compound  symmetry  system  method  remark  result
Cs3 I5 Mn1  I4/mcm, tetragonal  Va_I× (next to 1 Mn), supercell of 36 atoms  DFT (PBEsol)  -  net magnetic moment of the simulation cell (spin only) 19 Bohr magnetons; largest single-site spin moment (m_max) 4.267 Bohr magnetons
calcium titanate-type magnesium aluminate  -  P_Mg, doped with 10% phosphorus  r2SCAN meta-GGA  -  net magnetic moment of the simulation cell (spin only) 1 Bohr magnetons; largest single-site spin moment (m_max) 0.272 Bohr magnetons
In1 O4 Rb2 Tl1  P2/m, monoclinic  Va_Rb× (site 2 of 2), supercell of 32 atoms  WC  -  net magnetic moment of the simulation cell (spin only) 1 Bohr magnetons; largest single-site spin moment (m_max) 0.080 Bohr magnetons
auricupride (AuCu3)  -  vanadium dopant on a Cu site, 1 out of 24  r2SCAN meta-GGA  doubtful  net magnetic moment of the simulation cell (spin only) 3.153 Bohr magnetons
O6 Si2 Zr1  C2/c, monoclinic  As_O (site 3 of 3), 1 out of 24  DFT (PBEsol)  -  net magnetic moment of the simulation cell (spin only) 1 Bohr magnetons; largest single-site spin moment (m_max) 0.371 Bohr magnetons
As2 Se1 Zn4  Cmcm, orthorhombic  Sb_Zn (4-fold site), 1 out of 16  DFT (PBEsol)  doubtful: the moment doesn't fit the electron count, so bands are partly filled on this k-mesh  net magnetic moment of the simulation cell (spin only) 0.582 Bohr magnetons; largest single-site spin moment (m_max) 0.145 Bohr magnetons
magnesium sulfide  P6_3mc, hexagonal  P_S (site 2 of 3), 1 out of 24  DFT (PBEsol)  -  net magnetic moment of the simulation cell (spin only) 1 Bohr magnetons; largest single-site spin moment (m_max) 0.300 Bohr magnetons
Ba2 Lu2 O5  Ima2, orthorhombic  Va_Ba×, supercell of 36 atoms  DFT (PBEsol)  doubtful  net magnetic moment of the simulation cell (spin only) 0.332 Bohr magnetons; largest single-site spin moment (m_max) 0.068 Bohr magnetons
Mo1 Se6 Te2 W3  Imm2, orthorhombic  Mo_Te×, supercell of 24 atoms  rVV10  doubtful  net magnetic moment of the simulation cell (spin only) 0.362 Bohr magnetons; largest single-site spin moment (m_max) 0.166 Bohr magnetons
Ca1 Fe1 O6 Te1  P312, trigonal  O_i×, supercell of 27 atoms  DFT (PBEsol)  -  net magnetic moment of the simulation cell (spin only) 8 Bohr magnetons; largest single-site spin moment (m_max) 1.782 Bohr magnetons
Pb3SnS4  Amm2  As substituting for S (next to 3 Pb and 2 Sn), 1 in 12  rev-vdW-DF2  doubtful: the moment doesn't fit the electron count, so bands are partly filled on this k-mesh  net magnetic moment of the simulation cell (spin only) 0.501 Bohr magnetons; largest single-site spin moment (m_max) 0.066 Bohr magnetons
YVO4  I41/amd  Ce substituting for Y, 1 in 6  DFT (PBEsol)  -  net magnetic moment of the simulation cell (spin only) 0.921 Bohr magnetons; largest single-site spin moment (m_max) 0.623 Bohr magnetons
Br4 Na2 Sn1  Cmmm, orthorhombic  Tl_Sn, 1 out of 4  DFT (PBEsol)  doubtful: the moment doesn't fit the electron count, so bands are partly filled on this k-mesh  net magnetic moment of the simulation cell (spin only) 0.778 Bohr magnetons; largest single-site spin moment (m_max) 0.194 Bohr magnetons
Ce1 In5 Rh1  P4/mmm, tetragonal  Au_Rh, 1 out of 4  DFT (PBEsol)  doubtful  net magnetic moment of the simulation cell (spin only) 2.642 Bohr magnetons
Cs1 Gd1 Mn1 Se3  Cmcm, orthorhombic  Va_Se× (next to 1 Mn), supercell of 36 atoms  r2SCAN meta-GGA  not the ground state  net magnetic moment of the simulation cell (spin only) 70 Bohr magnetons; largest single-site spin moment (m_max) 6.795 Bohr magnetons
IGZO  R3m, rhombohedral  Mg_In, 1 out of 4  r2SCAN meta-GGA  -  net magnetic moment of the simulation cell (spin only) 1 Bohr magnetons; largest single-site spin moment (m_max) 0.097 Bohr magnetons